Calculated properties

harmonic transition-state theory on RPBE//rev-vdW-DF2 gives the reaction HCOOH* → HCO* + OH* on Rh(111) precovered with 1.9 (MeCp) per nm² (1.57 nm² cell) (remark: the reactant is unbound in this method, so this means little) a decadic logarithm of the forward rate coefficient in s⁻¹ at 200 °C of 6.3, a decadic logarithm of the forward rate coefficient in s⁻¹ at 300 °C of 7.3 and a decadic logarithm of the forward rate coefficient in s⁻¹ at 400 °C of 8.0.

harmonic transition-state theory on rev-vdW-DF2 gives the reaction Si2Cl6* → 2 SiCl3* on Si-terminated IrSi(011) (axes b < a < c) precovered with 7.6 Si per nm² (1.57 nm² cell) (remark: this method missed its lab check on clean surfaces' barriers; only an estimate, as no saddle converged; may be too fast, as any rise to the separated fragments isn't counted) a decadic logarithm of the forward rate coefficient in s⁻¹ at 200 °C of 2.8, a decadic logarithm of the forward rate coefficient in s⁻¹ at 300 °C of 4.6, a decadic logarithm of the forward rate coefficient in s⁻¹ at 400 °C of 5.9 and a log10 of the reactive uptake coefficient per gas-surface collision at T = 300 °C of -7.7.